Calculated properties

Bi2Se2S (R-3m), electrons / HSE06 with spin–orbit coupling / S at carrier concentration 1e+18 cm⁻³ and T = 900 K -75 μV/K / S at carrier concentration 1e+19 cm⁻³ and T = 900 K -159 μV/K / S at carrier concentration 1e+20 cm⁻³ and T = 900 K -107 μV/K